Computed values

BiCd3GaO6 (space group R3m) | r2SCAN | Ga quadrupolar coupling magnitude: 62.8 MHz | max. NQR freq. (Ga): 31.4 MHz
monoclinic ZnSeBr (space group P2/m, No. 10) | r2SCAN+rVV10 | electron effective mass along a direction 4° from [101]: 0.45 m_0 | electron effective mass along b: 0.58 m_0 | electron effective mass along a direction 4° from [10−1]: 0.67 m_0
trigonal Co2AlSi2 (space group P-3m1, No. 164) | r2SCAN | electron occupation of the 3d subshell per cobalt atom: 8.1 | Co 3d-band center vs. E_F (occupied states): -2.12 eV | electron occupation of the 3p subshell per aluminum atom: 2.2 | Al 3p-band center vs. E_F (occupied states): -4.88 eV | electron occupation of the 3p subshell per silicon atom: 2.8 | Si 3p-band center vs. E_F (occupied states): -4.77 eV
orthorhombic Ce3Ni2Sn7 (space group Cmmm, No. 65), 119Sn Mössbauer spectroscopy | r2SCAN | average isomer shift relative to CaSnO3 or SnO2: 2.03 mm/s
monoclinic Ni8ZnGe2 (space group C2/m, No. 12) | r2SCAN | optical absorption per unit volume of a small spherical particle in water between 400 and 700 nm: 21 μm²/μm³ | optical absorption per unit volume of a small spherical particle in water between 700 and 1350 nm: 4.7 μm²/μm³
monoclinic C16H16N2 (space group Cc, No. 9) | r2SCAN+rVV10 | calculated E_g: 3.01 eV
tetragonal NiPdP (space group P4/nmm, No. 129) | r2SCAN | reflectance at 450 nm: 40 % | reflectance at 550 nm: 42 % | reflectance at 633 nm: 39 % | reflectance at 650 nm: 39 %
tetragonal La2Cu3InAl4 (space group P-4m2, No. 115) | r2SCAN | maximum ρλ over the transport axes: 28.6 ×10⁻¹⁶ Ω m²